DFT results

r2SCAN on r2SCAN+rVV10 geometries predicts that an O atom (in C3H11AlNO3; bonded to 2 O) of the adsorbed product of the step O-AlH2(NMe3)* + O3 → O-AlH(NMe3)(OOOH)* (earlier: AlH3(NMe3) binds at O-H and loses H as H2) on α-cristobalite SiO2(101) surface with 4.9 single silanol groups per nm² (adsorption density 0.61 nm⁻²) (remark: the product may have lower forms) has a Bader atomic charge q(O) in the electronic ground state of -0.06 e. r2SCAN on HSE06 geometries gives Co on Al's site in α-Al2O3 (space group R-3c) (charge -2, spin 1, about C3 symmetry, nucleus: Al with 6 O at 1.80 to 2.08 Å, 2.72 Å from the atom with the most spin, mean of 3 alike) an e²qQ/h of ²⁷Al of -2.91 MHz and a local spin population from Voronoi analysis of -0.002 electrons. B3LYP-D4/C-PCM predicts that the intermediate in the aqueous cleavage of the Si-C bond of SiH-CH2 at a corner of the cage Si4(CH2)6, whose other corners bear H (a cluster model of SiC) by OH⁻ (3 further explicit waters, etchant at 1 mol/L, direct path with no adduct; at this point: with the bond broken and a new group on the center) has an interatomic distance r(Si-C) for the bond to the departing group of 4.216 Å, a Si-O bond length (entering group) of 1.679 Å and a new bond–leaving group bond angle of 160 degrees. HSE06 predicts that a complex of a substitutional Mg impurity at the Si site and a substitutional Mg impurity at the Si site in 4H-silicon carbide (space group P63mc) (4H polytype, charge 0, spin 2, on the hexagonal site of Si and the quasi-cubic site of Si, about C1 symmetry, nucleus: C with 2 Si at 1.81 to 1.82 Å and 2 Mg at 2.06 to 2.09 Å, with the most spin) (remark: a state with opposed spins is lower; the ground state is unsure) has a ¹³C Fermi contact term a of 12.2 MHz, a dipolar ¹³C hyperfine coupling constant T (A∥ = a_iso + 2T) of 12.3 MHz, a local spin population from Voronoi analysis of 0.668 electrons, a PAW-sphere s spin population of the atom of 0.019 electrons and a l = 1 component of the spin population in the atom's PAW sphere of 0.361 electrons.